LAK on r2SCAN geometries gives an O atom (bonded to 2 In and 1 Zn at 1.93 to 2.14 Å) in amorphous InGaZnO4 (cooled at 3 K/ps) (defect-free, quenched sample 5) (remark: such values missed their lab check; a learned potential made the glass) a ¹⁷O quadrupole coupling constant (C_Q) of 3.84 MHz.